Q: What does DFT-PBEsol give for the Co-Cu compound CoCu8 [I4/mmm]?
A: The C13 is 152.4 GPa, the C33 is 211.1 GPa, the C44 is 101.1 GPa, the largest single-site spin moment (m_max) is 1.137 μB, the Voigt-Reuss-Hill Poisson ratio ν_VRH is 0.341 and the longitudinal wave speed c_L in a polycrystal is 5.215 km/s.

Task: estimate the DFT-PBEsol result for the W-Ir-Rh compound W2IrRh [P4/mmm].
Answer: C13 226.2 GPa, C33 576.2 GPa, C44 227.7 GPa, Voigt-Reuss-Hill Poisson ratio ν_VRH 0.267, longitudinal wave speed c_L in a polycrystal 5.609 km/s and speed of sound (shear waves, polycrystal) 3.161 km/s

Task: estimate the DFT-PBEsol result for Mn2Co3Ge [P-3m1].
Answer: C13 126.8 GPa, C33 428.2 GPa, C44 94.03 GPa, largest single-site spin moment (m_max) 2.908 μB, Voigt-Reuss-Hill Poisson ratio ν_VRH 0.295 and longitudinal wave speed c_L in a polycrystal 6.483 km/s

Task: estimate the DFT-PBEsol result for the Rh-Co-Ni compound Rh12CoNi3 [P4/mmm].
Answer: C13 199.0 GPa, C33 403.2 GPa, C44 177.1 GPa, largest single-site spin moment (m_max) 1.849 μB and Voigt-Reuss-Hill Poisson ratio ν_VRH 0.274

Task: estimate the DFT-PBEsol result for Nb2WMo [P4/mmm].
Answer: C13 157.4 GPa, C33 408.1 GPa, C44 67.05 GPa, Voigt-Reuss-Hill Poisson ratio ν_VRH 0.340, longitudinal wave speed c_L in a polycrystal 5.496 km/s and speed of sound (shear waves, polycrystal) 2.707 km/s

Q: What does DFT-PBEsol give for the cesium lithium zirconium fluoride CsLiZrF6 [P312]?
A: The C13 is 14.41 GPa, the C33 is 34.33 GPa, the C44 is 10.36 GPa, the Voigt-Reuss-Hill Poisson ratio ν_VRH is 0.312, the longitudinal wave speed c_L in a polycrystal is 3.271 km/s and the speed of sound (shear waves, polycrystal) is 1.710 km/s.

Q: What does DFT-PBEsol give for the strontium gallium aluminum selenide SrGaAlSe4 [P4/nbm]?
A: The C13 is 17.80 GPa, the C33 is 93.94 GPa, the C44 is 19.66 GPa, the Voigt-Reuss-Hill Poisson ratio ν_VRH is 0.248, the longitudinal wave speed c_L in a polycrystal is 3.674 km/s and the speed of sound (shear waves, polycrystal) is 2.125 km/s.

Q: What does DFT-PBEsol give for the Ba-Cu-Zn compound Ba2CuZn [R3m]?
A: The C13 is 7.72 GPa, the C33 is 19.02 GPa, the C44 is 4.50 GPa, the Voigt-Reuss-Hill Poisson ratio ν_VRH is 0.320, the longitudinal wave speed c_L in a polycrystal is 2.258 km/s and the speed of sound (shear waves, polycrystal) is 1.162 km/s.

Q: What does DFT-PBEsol give for Li2BrI [I-42d]?
A: The C13 is 16.47 GPa, the C33 is 22.81 GPa, the C44 is 8.08 GPa, the Voigt-Reuss-Hill Poisson ratio ν_VRH is 0.367, the longitudinal wave speed c_L in a polycrystal is 2.796 km/s and the speed of sound (shear waves, polycrystal) is 1.282 km/s.

Task: estimate the DFT-PBEsol result for the Co-Pt-Ni compound Co2PtNi3 [R-3m].
Answer: C13 140.6 GPa, C33 425.5 GPa, C44 72.48 GPa, largest single-site spin moment (m_max) 1.844 μB, Voigt-Reuss-Hill Poisson ratio ν_VRH 0.318 and longitudinal wave speed c_L in a polycrystal 5.593 km/s

Q: What does DFT-PBEsol give for Al4PAs3 [P3m1]?
A: The C13 is 38.47 GPa, the C33 is 152.8 GPa, the C44 is 32.01 GPa, the Voigt-Reuss-Hill Poisson ratio ν_VRH is 0.278, the empirical-model Hv is 5.963 GPa and the longitudinal wave speed c_L in a polycrystal is 6.144 km/s.

Q: What does DFT-PBEsol give for W2RuNi [I4/mmm]?
A: The C13 is 222.0 GPa, the C33 is 483.1 GPa, the C44 is 180.3 GPa, the Voigt-Reuss-Hill Poisson ratio ν_VRH is 0.304, the longitudinal wave speed c_L in a polycrystal is 5.575 km/s and the speed of sound (shear waves, polycrystal) is 2.955 km/s.